Crystal	Case	Functional	Remark	Result
Br substituting for one W atom at a depth of 3.1 Å in W(100)	-	rev-vdW-DF2	-	height of Br relative to the top atomic plane of the clean surface -3.30 angstrom; off-centre displacement of the bromine atom 0.23 angstrom; distance between Br and the closest W atom 2.61 angstrom; Bader charge on Br -0.56 e; max. host atom displacement 0.08 angstrom
Br substituting for one Ir atom at a depth of 4.4 Å in Ir(111)	-	rev-vdW-DF2	-	height of Br relative to the top atomic plane of the clean surface -4.43 angstrom; off-centre displacement of the bromine atom 0.26 angstrom; distance between Br and the closest Ir atom 2.57 angstrom; Bader charge on Br 0.05 e; max. host atom displacement 0.12 angstrom
Br_Ti in γ-TiAl(110) (Al termination, site depth 4.2 Å)	planes indexed using the cell with four atoms	rev-vdW-DF2	-	height of Br relative to the top atomic plane of the clean surface -4.15 angstrom; off-centre displacement of the bromine atom 0.00 angstrom; distance between Br and the closest Ti atom 2.60 angstrom; distance between Br and the closest Al atom 2.94 angstrom; Bader charge on Br -0.97 e; max. host atom displacement 0.21 angstrom
Br in place of one Si atom 0.4 Å below the Si-terminated TaSi2(10-12) surface	Br relaxes off the site	rev-vdW-DF2	-	height of Br relative to the top atomic plane of the clean surface 0.59 angstrom; off-centre displacement of the bromine atom 1.63 angstrom; distance between Br and the closest Ta atom 2.63 angstrom; Bader charge on Br -0.55 e; max. host atom displacement 0.15 angstrom
Br in place of one Si atom 1.5 Å below the Si-terminated CoSi2(111) surface	-	rev-vdW-DF2	metastable, as the impurity lies over 1 eV lower away from the site	height of Br relative to the top atomic plane of the clean surface -1.36 angstrom; off-centre displacement of the bromine atom 0.10 angstrom; distance between Br and the closest Co atom 2.35 angstrom; distance between Br and the closest Si atom 2.79 angstrom; Bader charge on Br -0.32 e; max. host atom displacement 0.24 angstrom
substitutional Br on the Si site 3.1 Å below the Ni-terminated δ-Ni$_{2}$Si(100) surface	b < a < c setting	rev-vdW-DF2	-	height of Br relative to the top atomic plane of the clean surface -2.92 angstrom; off-centre displacement of the bromine atom 0.17 angstrom; distance between Br and the closest Ni atom 2.36 angstrom; Bader charge on Br -0.32 e; max. host atom displacement 0.29 angstrom
Br in place of one Ru atom 1.3 Å below the Al-terminated RuAl(100) surface	-	rev-vdW-DF2	metastable, as the impurity lies over 1 eV lower away from the site	height of Br relative to the top atomic plane of the clean surface -1.49 angstrom; off-centre displacement of the bromine atom 0.47 angstrom; distance between Br and the closest Al atom 2.49 angstrom; distance between Br and the closest Ru atom 2.59 angstrom; Bader charge on Br -0.80 e; max. host atom displacement 0.50 angstrom
one Br atom filling a single Ir vacancy 3.5 Å beneath the Si-terminated (011) facet of IrSi	b < a < c setting	rev-vdW-DF2	a whole plane shifted sideways, so it may depend on the slab's size; metastable, as a structure with a displaced host atom lies lower	height of Br relative to the top atomic plane of the clean surface -3.51 angstrom; off-centre displacement of the bromine atom 0.67 angstrom; distance between Br and the closest Ir atom 2.46 angstrom; distance between Br and the closest Si atom 2.53 angstrom; Bader charge on Br -0.42 e; max. host atom displacement 0.74 angstrom